formula & symmetry & case & functional & remark & result \\
\hline
Pd4Au5 & - & (001) film, ~12 Å slab cut parallel to the {100} planes of the cubic parent structure & HSE12 & - & calculated band gap 0.00 eV \\
CsHO(110) surface & Pnma & 9.2 Å thick layer & PBEsol & - & calculated band gap 2.92 eV \\
BaPd2Ga(11-20) surface & R-3m & 6.6 Å thick layer & PBEsol & - & surface energy 0.94 J/m2 \\
TiV2Sb & P4_2/mmc & neutral Vac_{V}, 32-atom cell, μi = μi(pure element) & r2SCAN & - & defect formation energy 1.74 eV \\
Sc6Te3S2 & C2 & - & r2SCAN & doubtful: the cell and its end members may not have kept one structure & energy of mixing from Sc6S5 and Sc6Te5 in the C2/m structure 34.71 meV/atom \\
BaSr2O3(100) surface & Immm & 3.7 Å thick layer & HISS & - & ionization energy 4.28 eV \\
CsGeBiBr6(11-20) surface & P312 & 7.3 Å thick layer & PBEsol & - & ionization energy 6.49 eV \\
Y5Cu4Ga & P4/mmm & Ge substituting for Ga, 1 in 4 & MACE-MPA-0 (machine-learned potential) & - & substitution energy -0.18 eV \\
Nb6MoRu & I4/mmm & - & PBEsol & - & density of states within about 0.4 eV of the Fermi level 0.712 states/eV per atom \\
LaAuO & R-3m & - & r2SCAN & - & calculated band gap 0.82 eV \\
Ba2AgIn2(010) surface & C2/m & 5.2 Å thick layer & HSE06 & - & work function 2.41 eV \\
PdNiAu2Sn6(010) surface & P2_1/c & 6.4 Å thick layer & r2SCAN & - & calculated band gap 0.00 eV \\